With DD-PBE0 on HSE06 geometries, we obtain for the Ga_Al-Ga_Al complex in corundum (Al₂O₃) (charge -1, spin 1/2, about C1 symmetry) (remark: this charge is never the stable one) a spin population summed over all Al atoms of 0.03 electrons, a spin population summed over all Ga atoms of 0.45 electrons and a spin population summed over all O atoms of 0.53 electrons.

With PBEsol on HSE06 geometries, we obtain for Ge on Al's site next to Mg on Al's site in wurtzite AlN in P63mc (charge -1, spin 1/2, about C1 symmetry) (remark: this charge is never the stable one) a spin population summed over all Al atoms of 0.22 electrons, a spin population summed over all Ge atoms of 0.24 electrons, a spin population summed over all Mg atoms of 0.00 electrons and a spin population summed over all N atoms of 0.54 electrons.